* TlEuS₂O₈ (P2/c, #13): r²SCAN electron m* (∥ b) 26 mₑ
* ZnNi₁₆Y₂ (R3m, #160): r²SCAN magnetization 0.36 T, degree of spin polarisation at the Fermi energy -70 %
* Hf2ZrSi2 (P4/mbm): r²SCAN (remark: metallic, and in good metals electrons carry most of the heat) Pugh ratio (K/G) 1.45, longitudinal sound velocity vL 5.48 km/s, shear sound velocity 3.28 km/s, average sound velocity 3.63 km/s, T_Debye 411 K, κL,min 0.97 W/mK
* SnLi₂Se₃ (Cc, #9): HSE06 calculated Eg 2.21 eV
* PbCa (P4/mmm, #123): r²SCAN mean atoms-in-molecules (AIM) charge on Ca 1.32 e, mean atoms-in-molecules (AIM) charge on Pb -1.32 e
* Mn₃Co₅O₁₆ (Cm, #8): r2SCAN+U spacing between the uppermost valence band and the next one of like spin 0.04 eV
* LaCrTe3 (Pnma): r2SCAN+rVV10 average volume per atom 27.9 Å³/atom
* La2Ni2In3 (C2/m): r²SCAN number of 5s electrons per indium atom in filled states 1.1, indium 5s band centre (filled states only, Fermi level at zero) -5.89 eV, number of 5p electrons per indium atom in filled states 2.1, indium 5p band centre (filled states only, Fermi level at zero) -2.64 eV
* La3Pd4Zn2 (C2/m): r²SCAN imaginary part of the dielectric constant due to interband transitions at 3 eV 9.9, imaginary part of the dielectric constant due to interband transitions at 5 eV 6.9
* Ta₂O₉Se₂ (P2₁/c, #14): r2SCAN shifted to the HSE06 gap refractive index for 589 nm light polarised parallel to the b-axis 2.03, a-axis refractive index at 589 nm 2.04, refractive index at 589 nm normal to the ab plane 2.06
* copper zinc silicon selenide (I4̄, #82): r²SCAN in-plane (ab) electron effective mass 0.15 mₑ, electron mass parallel to the c-axis 0.15 mₑ
* MnAgK₂Br₅ (Cmc2₁, #36): r2SCAN+U+rVV10 number of 3p electrons per potassium atom in filled states 6.0, centroid of the occupied K 3p PDOS (E_VBM = 0) -12.19 eV, number of 4d electrons per silver atom in filled states 9.9, centroid of the occupied Ag 4d PDOS (E_VBM = 0) -1.97 eV, number of 3d electrons per manganese atom in filled states 5.2, centroid of the occupied Mn 3d PDOS (E_VBM = 0) -3.36 eV